With r2SCAN+rVV10, we obtain for amorphous As16Ga10Te74 (remark: a learned potential made the glass) a harmonic vibrational heat capacity per unit mass at 100 K of 0.177 J/g·K, a harmonic vibrational heat capacity per unit mass at 150 K of 0.198 J/g·K, a harmonic vibrational heat capacity per unit mass at 200 K of 0.207 J/g·K, a harmonic vibrational heat capacity per unit mass at 250 K of 0.211 J/g·K, a harmonic vibrational heat capacity per unit mass at 300 K of 0.214 J/g·K and a harmonic vibrational heat capacity per unit mass at 400 K of 0.217 J/g·K. With r2SCAN+rVV10, we obtain for amorphous Zn-Ge-O (cation ratio Zn:Ge = 72:28) (remark: a learned potential made the glass) a harmonic vibrational heat capacity per unit mass at 100 K of 0.236 J/g·K, a harmonic vibrational heat capacity per unit mass at 150 K of 0.332 J/g·K, a harmonic vibrational heat capacity per unit mass at 200 K of 0.404 J/g·K, a harmonic vibrational heat capacity per unit mass at 250 K of 0.458 J/g·K, a harmonic vibrational heat capacity per unit mass at 300 K of 0.498 J/g·K and a harmonic vibrational heat capacity per unit mass at 400 K of 0.550 J/g·K. Calculations on amorphous Te-S-Ge (32 at.% S and 8 at.% Ge, balance Te) with r2SCAN+rVV10 (remark: a learned potential made the glass) yield a harmonic vibrational heat capacity per unit mass at 500 K of 0.263 J/g·K and a harmonic vibrational heat capacity per unit mass at 600 K of 0.265 J/g·K. Calculations on amorphous InGaZnO4 with r2SCAN+rVV10 (remark: a learned potential made the glass) yield a harmonic vibrational heat capacity per unit mass at 500 K of 0.503 J/g·K and a harmonic vibrational heat capacity per unit mass at 600 K of 0.518 J/g·K. With r2SCAN, we obtain for amorphous W-N (33 at.% N, balance W) (remark: a learned potential made the glass) a harmonic vibrational heat capacity per unit mass at 100 K of 0.0964 J/g·K, a harmonic vibrational heat capacity per unit mass at 150 K of 0.123 J/g·K, a harmonic vibrational heat capacity per unit mass at 200 K of 0.141 J/g·K, a harmonic vibrational heat capacity per unit mass at 250 K of 0.154 J/g·K, a harmonic vibrational heat capacity per unit mass at 300 K of 0.163 J/g·K and a harmonic vibrational heat capacity per unit mass at 400 K of 0.174 J/g·K. Calculations on amorphous Al26Si13.2B2.1O39.4N19.4 with r2SCAN+rVV10 (remark: a learned potential made the glass) yield a harmonic vibrational heat capacity per unit mass at 500 K of 1.00 J/g·K and a harmonic vibrational heat capacity per unit mass at 600 K of 1.07 J/g·K. With r2SCAN+rVV10, we obtain for amorphous Al-Hf-Zr-O (cation ratio Al:Hf:Zr = 54:32:14) (remark: a learned potential made the glass) a harmonic vibrational heat capacity per unit mass at 500 K of 0.524 J/g·K and a harmonic vibrational heat capacity per unit mass at 600 K of 0.547 J/g·K. Calculations on amorphous Zn-In-Si-O (cation ratio Zn:In:Si = 52:33:15) with r2SCAN+rVV10 (remark: a learned potential made the glass) yield a harmonic vibrational heat capacity per unit mass at 100 K of 0.210 J/g·K, a harmonic vibrational heat capacity per unit mass at 150 K of 0.298 J/g·K, a harmonic vibrational heat capacity per unit mass at 200 K of 0.366 J/g·K, a harmonic vibrational heat capacity per unit mass at 250 K of 0.416 J/g·K, a harmonic vibrational heat capacity per unit mass at 300 K of 0.453 J/g·K and a harmonic vibrational heat capacity per unit mass at 400 K of 0.501 J/g·K. Calculations on amorphous (Al0.68Lu0.32)2O3 with r2SCAN+rVV10 (remark: a learned potential made the glass) yield a harmonic vibrational heat capacity per unit mass at 100 K of 0.159 J/g·K, a harmonic vibrational heat capacity per unit mass at 150 K of 0.250 J/g·K, a harmonic vibrational heat capacity per unit mass at 200 K of 0.327 J/g·K, a harmonic vibrational heat capacity per unit mass at 250 K of 0.389 J/g·K, a harmonic vibrational heat capacity per unit mass at 300 K of 0.437 J/g·K and a harmonic vibrational heat capacity per unit mass at 400 K of 0.502 J/g·K. Calculations on amorphous Ta-Si-Al-La-O (cation ratio Ta:Si:Al:La = 54:30:8:8) with r2SCAN+rVV10 (remark: a learned potential made the glass) yield a harmonic vibrational heat capacity per unit mass at 500 K of 0.439 J/g·K and a harmonic vibrational heat capacity per unit mass at 600 K of 0.460 J/g·K. With r2SCAN+rVV10, we obtain for amorphous Si-B-Al-O (cation ratio Si:B:Al = 51:31:18) (remark: a learned potential made the glass) a harmonic vibrational heat capacity per unit mass at 100 K of 0.283 J/g·K, a harmonic vibrational heat capacity per unit mass at 150 K of 0.437 J/g·K, a harmonic vibrational heat capacity per unit mass at 200 K of 0.569 J/g·K, a harmonic vibrational heat capacity per unit mass at 250 K of 0.683 J/g·K, a harmonic vibrational heat capacity per unit mass at 300 K of 0.780 J/g·K and a harmonic vibrational heat capacity per unit mass at 400 K of 0.931 J/g·K. Calculations on amorphous Zn2SnO4 with r2SCAN+rVV10 (remark: a learned potential made the glass) yield a harmonic vibrational heat capacity per unit mass at 500 K of 0.506 J/g·K and a harmonic vibrational heat capacity per unit mass at 600 K of 0.520 J/g·K. With r2SCAN+rVV10, we obtain for amorphous Se-Ge-As (38 at.% Ge and 7 at.% As, balance Se) (remark: a learned potential made the glass) a harmonic vibrational heat capacity per unit mass at 100 K of 0.222 J/g·K, a harmonic vibrational heat capacity per unit mass at 150 K of 0.268 J/g·K, a harmonic vibrational heat capacity per unit mass at 200 K of 0.290 J/g·K, a harmonic vibrational heat capacity per unit mass at 250 K of 0.302 J/g·K, a harmonic vibrational heat capacity per unit mass at 300 K of 0.309 J/g·K and a harmonic vibrational heat capacity per unit mass at 400 K of 0.317 J/g·K. Calculations on amorphous Si67C33 at 2.376 g/cm³ with r2SCAN+rVV10 (remark: a learned potential made the glass) yield a harmonic vibrational heat capacity per unit mass at 500 K of 0.938 J/g·K and a harmonic vibrational heat capacity per unit mass at 600 K of 0.981 J/g·K. With r2SCAN+rVV10, we obtain for amorphous Ge-Te-Se (35 at.% Te and 30 at.% Se, balance Ge) (remark: a learned potential made the glass) a harmonic vibrational heat capacity per unit mass at 500 K of 0.262 J/g·K and a harmonic vibrational heat capacity per unit mass at 600 K of 0.263 J/g·K. Calculations on an amorphous solid of 80.0% TeO2, 15.0% Li2O, 5.0% TiO2 by moles with r2SCAN+rVV10 (remark: a learned potential made the glass) yield a harmonic vibrational heat capacity per unit mass at 500 K of 0.495 J/g·K and a harmonic vibrational heat capacity per unit mass at 600 K of 0.510 J/g·K. With r2SCAN+rVV10, we obtain for amorphous (Al0.5Bi0.5)2O3 (remark: a learned potential made the glass) a harmonic vibrational heat capacity per unit mass at 500 K of 0.388 J/g·K and a harmonic vibrational heat capacity per unit mass at 600 K of 0.402 J/g·K. With r2SCAN+rVV10, we obtain for amorphous Zn-Sn-In-Ga-O (cation ratio Zn:Sn:In:Ga = 30:28:24:18) (remark: a learned potential made the glass) a harmonic vibrational heat capacity per unit mass at 500 K of 0.480 J/g·K and a harmonic vibrational heat capacity per unit mass at 600 K of 0.495 J/g·K. With r2SCAN+rVV10, we obtain for amorphous Y55Hf20Zr20Si5 oxide (remark: a learned potential made the glass) a harmonic vibrational heat capacity per unit mass at 100 K of 0.168 J/g·K, a harmonic vibrational heat capacity per unit mass at 150 K of 0.255 J/g·K, a harmonic vibrational heat capacity per unit mass at 200 K of 0.320 J/g·K, a harmonic vibrational heat capacity per unit mass at 250 K of 0.367 J/g·K, a harmonic vibrational heat capacity per unit mass at 300 K of 0.401 J/g·K and a harmonic vibrational heat capacity per unit mass at 400 K of 0.443 J/g·K. Calculations on amorphous Ti70Zr22Cu8 with r2SCAN (remark: a learned potential made the glass) yield a harmonic vibrational heat capacity per unit mass at 100 K of 0.264 J/g·K, a harmonic vibrational heat capacity per unit mass at 150 K of 0.337 J/g·K, a harmonic vibrational heat capacity per unit mass at 200 K of 0.371 J/g·K, a harmonic vibrational heat capacity per unit mass at 250 K of 0.389 J/g·K, a harmonic vibrational heat capacity per unit mass at 300 K of 0.400 J/g·K and a harmonic vibrational heat capacity per unit mass at 400 K of 0.410 J/g·K. With r2SCAN+rVV10, we obtain for amorphous Ta50Bi30Ti12Nb8 oxide (remark: a learned potential made the glass) a harmonic vibrational heat capacity per unit mass at 100 K of 0.137 J/g·K, a harmonic vibrational heat capacity per unit mass at 150 K of 0.194 J/g·K, a harmonic vibrational heat capacity per unit mass at 200 K of 0.239 J/g·K, a harmonic vibrational heat capacity per unit mass at 250 K of 0.272 J/g·K, a harmonic vibrational heat capacity per unit mass at 300 K of 0.296 J/g·K and a harmonic vibrational heat capacity per unit mass at 400 K of 0.329 J/g·K. Calculations on amorphous Si79C21 at 2.414 g/cm³ with r2SCAN+rVV10 (remark: a learned potential made the glass) yield a harmonic vibrational heat capacity per unit mass at 100 K of 0.254 J/g·K, a harmonic vibrational heat capacity per unit mass at 150 K of 0.427 J/g·K, a harmonic vibrational heat capacity per unit mass at 200 K of 0.564 J/g·K, a harmonic vibrational heat capacity per unit mass at 250 K of 0.665 J/g·K, a harmonic vibrational heat capacity per unit mass at 300 K of 0.740 J/g·K and a harmonic vibrational heat capacity per unit mass at 400 K of 0.835 J/g·K. With r2SCAN+rVV10, we obtain for amorphous Ta-Nb-Zr-Hf-O (cation ratio Ta:Nb:Zr:Hf = 54:21:15:10) (remark: a learned potential made the glass) a harmonic vibrational heat capacity per unit mass at 100 K of 0.140 J/g·K, a harmonic vibrational heat capacity per unit mass at 150 K of 0.209 J/g·K, a harmonic vibrational heat capacity per unit mass at 200 K of 0.262 J/g·K, a harmonic vibrational heat capacity per unit mass at 250 K of 0.303 J/g·K, a harmonic vibrational heat capacity per unit mass at 300 K of 0.333 J/g·K and a harmonic vibrational heat capacity per unit mass at 400 K of 0.373 J/g·K. With r2SCAN+rVV10, we obtain for amorphous Hf58Si29Ti13 oxide (remark: a learned potential made the glass) a harmonic vibrational heat capacity per unit mass at 500 K of 0.428 J/g·K and a harmonic vibrational heat capacity per unit mass at 600 K of 0.447 J/g·K.